Simulation summary

[HSE06] h-BN [P63/mmc], N on B's site next to N on B's site, at the measured lattice, charge -1, spin 1/2, about C1 symmetry, nucleus: B with 3 N at 1.43 to 1.44 Å, 2.43 Å from the atom with the most spin (remark: a lower, rearranged state exists): nuclear quadrupole coupling constant of ¹¹B = 3.57 MHz, quadrupole asymmetry parameter = 0.05, local spin population from Voronoi analysis = 0.011 electrons, local s-channel spin population (PAW-sphere projection) = 0.003 electrons, p contribution to the site's PAW-sphere spin magnetisation = 0.007 electrons